Computed values

Crystal, System, Functional, Remark, Result
a-SiO2 slab with 4.1 surface OH per nm², "MoO2Cl2 adsorbed on a full inhibitor layer of butyltrihydroxysilane (bound by Si(nBu)(OH)3 + H* → SiC4H11O2* + H2O; 2.8 per nm²), less one molecule per cell,, supercell area 1.45 nm², p_gas = 10 Pa", transition-state theory on rev-vdW-DF2//r2SCAN+rVV10, not checked against measurements; one patch of a glass that a learned potential made; the slab has a lower form; with estimated vibrations, "lg θeq for molecular adsorption at 400 °C, with no reactions considered -8.5"
amorphous Si3N4 with 4.3 NH2 and 4.3 NH per nm², "trichloro(propyl)silane adsorbed, 1.16 nm² cell, gas at 10 Pa", transition-state theory on optB88-vdW//r2SCAN+rVV10, not checked against measurements; one patch of a glass that a learned potential made; the slab has a lower form, "lg θeq for molecular adsorption at 250 °C, with no reactions considered -6.4"
clean Ru(0001), "methoxo(methyl)bis(methylcyclopentadienyl)hafnium adsorbed on a full inhibitor layer of aniline (bound by aniline → C6H6N* + ½ H2; 1.9 per nm²), less one molecule per cell,, supercell area 1.57 nm², p_gas = 10 Pa", transition-state theory on r2SCAN+rVV10, not checked against measurements; with estimated vibrations, "lg θeq for molecular adsorption at 250 °C, with no reactions considered 0.0"
clean W(110), "H2 adsorbed on a full inhibitor layer of trimethoxy(propyl)silane (bound by Si(nPr)(OMe)3 → SiC5H13O2* + CH2O* + ½ H2; 2.0 per nm²), supercell area 1.48 nm², p_gas = 10 Pa", transition-state theory on r2SCAN+rVV10, this method missed its lab check on layers' densities and losses; the reference surface relaxed to a lower form, "lg θeq for molecular adsorption at 250 °C, with no reactions considered -6.8"